When gallium tin telluride (GaSnTe) (space group R-3m, No. 166) is calculated with r²SCAN+rVV10, the magnetization M is 0.00 μB per atom.
When iron oxide (FeO) (space group P21/c, No. 14) is calculated with r²SCAN+U, the magnetization M is 0.00 μB per atom.
We ran r²SCAN+rVV10 on cadmium indium selenide (Cd3In4Se9) (space group C2, No. 5) and found that its magnetization M is 0.00 μB per atom.
When strontium manganese tungsten oxide (SrMnWO6) (space group P6322, No. 182) is calculated with r²SCAN+U (remark: the magnetic order is undecided), the magnetization M is 0.00 μB per atom.
We ran r²SCAN on Al3 As2 Cu1 Se2 (space group P-4m2, No. 115) and found that its magnetization M is 0.00 μB per atom.
We ran r²SCAN+rVV10 on gallium sulfide (Ga2S3) (space group Cmc21, No. 36) and found that its magnetization M is 0.00 μB per atom.
When holmium osmium silicide (Ho4Os7Si6) (space group Im-3m, No. 229) is calculated with r²SCAN (remark: 4f moments left out), the magnetization M is 0.00 μB per atom.
When calcium mercury arsenide (CaHg2As2) (space group P-3m1, No. 164) is calculated with r²SCAN, the magnetization M is 0.00 μB per atom.
When strontium hafnium cobalt phosphide (SrHf2CoP4) (space group Cmmm, No. 65) is calculated with r²SCAN, the magnetization M is 0.00 μB per atom.
When BaHfAg4 intermetallic (space group Cmmm, No. 65) is calculated with r²SCAN (remark: the magnetic order is undecided), the magnetization M is 0.10 μB per atom.
We ran r²SCAN+rVV10 on scandium indium selenide (Sc3InSe6) (space group I41/amd, No. 141) and found that its magnetization M is 0.00 μB per atom.
We ran r²SCAN+rVV10 on silver bismuth ruthenium oxide (AgBiRuO4) (space group Pnma, No. 62) and found that its magnetization M is 0.00 μB per atom.
We ran r²SCAN on calcium hafnium oxide (Ca3HfO5) (space group P21/c, No. 14) and found that its magnetization M is 0.00 μB per atom.
We ran r²SCAN+rVV10 on copper nickel sulfide (Cu2Ni3S4) (space group P321, No. 150) and found that its magnetization M is 0.00 μB per atom.
We ran r²SCAN+rVV10 on Co1 Ge1 S4 (space group P1, No. 1) (remark: the magnetic order is undecided) and found that its magnetization M is 0.09 μB per atom.
When Ba1 N2 O4 Zr3 (space group Cm, No. 8) is calculated with r²SCAN, the magnetization M is 0.00 μB per atom.